| crystal | space group | case | method | remark | result |
|---|---|---|---|---|---|
| diamond cubic Si | Fd-3m | Mn on Si's site, charge 0, spin 3/2, about C3v symmetry, nucleus: Si with 3 Si at 2.33 to 2.36 Å and 1 Mn at 2.48 Å, 2.48 Å from the atom with the most spin, mean of 3 alike | DD-PBE0 on HSE06 geometries | may be spin-contaminated | spin density integrated over the atom's Voronoi cell -0.161 electrons |
| beta-N4Si3 | - | Zn incorporated on the Si sublattice (Zn_Si), charge 0, spin 1, about Cs symmetry, nucleus: Zn with 4 N at 1.89 to 1.99 Å, part of the defect, 1.95 Å from the atom with the most spin | HSE06 hybrid DFT | - | spin density integrated over the atom's Voronoi cell 0.024 electrons; s-projected spin magnetization within the atom's PAW sphere -0.009 electrons; net p-electron spin within the atom's projector augmented-wave sphere -0.011 electrons; d-projected spin magnetization within the atom's PAW sphere 0.044 electrons |
| baddeleyite-type HfO2 | - | C incorporated on the O sublattice paired with Si incorporated on the Hf sublattice (C_O–Si_Hf), charge +1, spin 1/2, on the O site with 4 Hf at a mean 2.20 Å, about C1 symmetry, nucleus: C with 1 O at 1.44 Å, 1 Si at 1.85 Å and 2 Hf at 2.37 to 2.75 Å, part of the defect and with the most spin | r2SCAN on HSE06 geometries | this charge is never the stable one | spin density integrated over the atom's Voronoi cell 0.731 electrons |
| wurtzite GaN | P63mc | Na on Ga's site, charge +1, spin 3/2, about C3v symmetry, nucleus: Ga with 4 N at 1.94 to 1.95 Å, 3.45 Å from the atom with the most spin, mean of 3 alike | r2SCAN on HSE06 geometries | - | spin density integrated over the atom's Voronoi cell -0.002 electrons |
| alpha-quartz O2Si | - | F in an interstitial position paired with F in an interstitial position (F_i–F_i), charge -1, spin 1/2, about C1 symmetry, nucleus: Si with 4 O at 1.60 to 1.66 Å, 1.66 Å from the atom with the most spin | r2SCAN on HSE06 geometries | this charge is never the stable one; HSE06, which gave the structure, may spread the hole too far | spin density integrated over the atom's Voronoi cell -0.002 electrons |
| 4H-SiC | P63mc | Cl on C's site next to interstitial H, 4H polytype, charge -1, spin 1/2, on the hexagonal site of C, about C1 symmetry, nucleus: C with 4 Si at 1.84 to 1.89 Å, 1.84 Å from the atom with the most spin | r2SCAN on HSE06 geometries | - | spin density integrated over the atom's Voronoi cell 0.032 electrons |
| rutile O2Sn | P4_2/mnm | Mg incorporated on the Sn sublattice (Mg_Sn), charge 0, spin 1, about C2v symmetry, nucleus: Sn with 6 O at 2.03 to 2.08 Å, 3.58 Å from the atom with the most spin, mean of 4 alike | HSE06 hybrid DFT | - | spin density integrated over the atom's Voronoi cell 0.000 electrons |
| ordered Hf0.5Zr0.5O2 | Pc | F incorporated on the O sublattice paired with H in an interstitial position (F_O–H_i), polar orthorhombic phase, Hf and Zr in alternate (001) planes, charge -1, spin 1/2, on the O site with 1 Hf and 2 Zr at a mean 2.11 Å, about C1 symmetry, nucleus: Hf with 7 O at 2.04 to 2.25 Å, 3.45 Å from the atom with the most spin | HSE06 hybrid DFT | this charge is never the stable one | spin density integrated over the atom's Voronoi cell 0.005 electrons; d-projected spin magnetization within the atom's PAW sphere 0.005 electrons |
| cubic Y2O3 | Ia-3 | vacancy of Y, charge -2, spin 1/2, on the Y site with 6 O at a mean 2.28 Å, about C1 symmetry, nucleus: Y with 6 O at 2.23 to 2.32 Å, 2.3 Å from the atom with the most spin | DD-PBE0 on HSE06 geometries | this charge is never the stable one | spin density integrated over the atom's Voronoi cell -0.006 electrons |
| zinc blende Si0.5Ge0.5 | - | P incorporated on the Ge sublattice paired with a Si vacancy defect (P_Ge–v_Si), an ordered alloy, charge 0, spin 1/2, about Cs symmetry, nucleus: Ge with 3 Si at 2.41 to 2.50 Å, 3.64 Å from the atom with the most spin, mean of 2 alike | DD-PBE0 on HSE06 geometries | - | spin density integrated over the atom's Voronoi cell 0.035 electrons |
| zinc blende AsGa | - | Ga vacancy defect (v_Ga), charge 0, spin 3/2, about C3v symmetry, nucleus: As with 4 Ga at 2.45 to 2.47 Å, 4.02 Å from the atom with the most spin, mean of 3 alike | r2SCAN on HSE06 geometries | - | spin density integrated over the atom's Voronoi cell 0.043 electrons |
| zinc-blende InP | F-43m | interstitial P, charge +2, spin 1/2, about C3v symmetry, nucleus: P with 4 In at 2.56 to 2.57 Å, 3.19 Å from the atom with the most spin | HSE06 hybrid DFT | this charge is never the stable one | spin density integrated over the atom's Voronoi cell 0.012 electrons; s-projected spin magnetization within the atom's PAW sphere 0.004 electrons; net p-electron spin within the atom's projector augmented-wave sphere 0.003 electrons; d-projected spin magnetization within the atom's PAW sphere 0.001 electrons |